Calculated properties

r²SCAN gives VAu₂ (No. 63) (remark: doubtful) a D(E) averaged from about 0.4 eV below to about 0.4 eV above EF of 0.562 states/eV per atom and a maximum site-projected spin moment of 2.290 Bohr magnetons.
PBEsol gives Sc₆TeSe₄ (No. 12) (on the lattice of Sc6TeS4) a D(E) averaged from about 0.4 eV below to about 0.4 eV above EF of 0.586 states/eV per atom.
rVV10 gives Cr₂Ru₅Rh₅ (No. 115) a D(E) averaged from about 0.4 eV below to about 0.4 eV above EF of 1.193 states/eV per atom.
r²SCAN gives LaMn₂GeSi (No. 107) (spins ferromagnetic) a D(E) averaged from about 0.4 eV below to about 0.4 eV above EF of 0.606 states/eV per atom, a degree of spin polarisation around EF of -30.32 % and a maximum site-projected spin moment of 2.354 Bohr magnetons.
PBEsol predicts that Ti₄Nb₄W₄CoCu₃ (No. 215) has a D(E) averaged from about 0.4 eV below to about 0.4 eV above EF of 0.871 states/eV per atom, a degree of spin polarisation around EF of -2.43 % and a maximum site-projected spin moment of 0.709 Bohr magnetons.
optB86b-vdW gives Ba₂MnNiAs₂N (No. 1) (spins 120° spiral) a D(E) averaged from about 0.4 eV below to about 0.4 eV above EF of 0.526 states/eV per atom and a maximum site-projected spin moment of 1.393 Bohr magnetons.
SG4 gives Nb₂Sn₃SSe₉ (No. 156) (+4.5% biaxial strain in the (0001) plane, other dimensions held) a D(E) averaged from about 0.4 eV below to about 0.4 eV above EF of 0.386 states/eV per atom.
LDA gives MoCl4 (Cmmm) a D(E) averaged from about 0.4 eV below to about 0.4 eV above EF of 0.708 states/eV per atom and a maximum site-projected spin moment of 0.642 Bohr magnetons.